Formula; Space group; Case; Functional; Remark; Result
Ga4Sn2TeS; I-4; -; GGA-PBEsol; -; E_f -0.16 eV/atom
CaMgAu2; P4/mmm; -; GGA-PBEsol; -; "elastic constant C13 58.26 GPa; elastic constant C33 113.7 GPa; elastic constant C44 34.35 GPa; unscreened plasma energy averaged over polarisation directions 7.037 eV; ħω_p,ab 7.014 eV; unscreened plasma frequency along c 7.083 eV"
ScNi2B2; C2/c; on the lattice of YNi2B2; r2SCAN+rVV10; -; DOS near EF (about ±0.2 eV) 0.469 states/eV per atom
Ta4Si3GeS4; I-42m; -; r2SCAN+rVV10; -; "crystal density 8.999 g/cc; mean nearest-neighbour (NN) spacing 2.546 Å; lattice parameter a 4.888 Å; average Ta-site bond length (9 nearest neighbors) 2.656 Å"
In2GaAlP2As2; Cm; -; AM05; doubtful: it includes the strain energy of another functional's geometry; E_mix (ref. In3AlP2As2 and Ga3AlP2As2, both Cm) 20.21 meV atom⁻¹
HfZr3O; Pm-3m; -; r²SCAN; -; average volume per atom 18.6 Å³/atom
ScNiCuZn; F-43m; -; LDA; -; calculated bandgap 0.00 eV
K2WO2F4; C2/m; -; r²SCAN; without LO-TO splitting; highest phonon wavenumber at q = 0 (without LO–TO splitting) 874 cm^-1
hcp Co; P63/mmc; +3% shear strain between [1-100] and [0001]; PET-OMat-S (machine-learned potential); -; lowest zone-center optical phonon frequency (negative if imaginary) 149.9 cm^-1
SrTiPt2In; I-4m2; -; rSCAN; -; DOS near EF (about ±0.2 eV) 0.976 states/eV per atom
ScHfMo4; F-43m; at 10 GPa; GGA-PBEsol; -; DOS near EF (about ±0.2 eV) 0.698 states/eV per atom
ZnGa2S4; C2/m; on the lattice of NiGa2S4; LDA; -; calculated bandgap 0.81 eV
Zr2Cu2GeSiSb2; P-4m2; on the lattice of Zr2Cu2GeSiAs2; HSE; -; DOS near EF (about ±0.2 eV) 0.129 states/eV per atom
rock-salt beryllium telluride; -; -; r²SCAN; -; average volume per atom 19.4 Å³/atom
MoNi2; Fd-3m; -; r2SCAN+rVV10; -; calculated bandgap 0.00 eV
SiSeS; I212121; -; GGA-PBEsol; -; E_f -0.53 eV/atom
Ca2MgN2; C2/m; +1% biaxial strain in the (001) plane, other dimensions held; MACE-MPA-0 (machine-learned potential); without LO-TO splitting; highest phonon wavenumber at q = 0 (without LO–TO splitting) 514 cm^-1
Ca2MgSe3; Cc; -; GGA-PBEsol; -; "average ε∞ 4.260; directionally averaged long-wavelength refractive index 2.064"
Lu6CoO12; R-3; -; r²SCAN; -; average volume per atom 12.2 Å³/atom
In2C3N6; C2/m; +1.5% uniaxial strain along [100]; evGW0@PBEsol; -; calculated minimum direct band gap 3.225 eV
Ba3Ca3Bi2SbH3; R32; at 8 GPa; r²SCAN; -; calculated bandgap 0.72 eV
Hf2PdPt3; P4mm; -; WC; -; DOS near EF (about ±0.2 eV) 0.571 states/eV per atom
La2AuCu; P4/mmm; -; GGA-PBEsol; -; "ρ0λ averaged over transport directions 10.21 10⁻¹⁶ Ω m²; basal-plane ρλ 9.261 10⁻¹⁶ Ω m²; (ρλ)_c 12.84 10⁻¹⁶ Ω m²; VRH Poisson's ratio 0.362; polycrystalline P-wave velocity 3.138 km s⁻¹; S-wave velocity of the polycrystalline material 1.460 km s⁻¹"
Mg2RuH6; Fm-3m; -; GGA-PBEsol; -; compression modulus 82 GPa